DFT results

Within harmonic transition-state theory on optB88-vdW//rev-vdW-DF2, the reaction Ru(C2H5)Cp(CO)2* → Ru(C2H5)Cp(CO)* + CO* on Ru(10-15) (remark: the same calculation in rev-vdW-DF2 missed its lab check on barriers; an adsorbate's ring lies on the surface, and has nearly left its metal) is found to have a base-10 logarithm of the per-site reverse rate constant in s⁻¹ at 300 °C and unit coverages of -4.6.